1. BePH (P4/nmm, No. 129): r²SCAN density 1.69 g/cm³, energy above competing phases 67 meV/atom, cohesive energy 3.35 eV/atom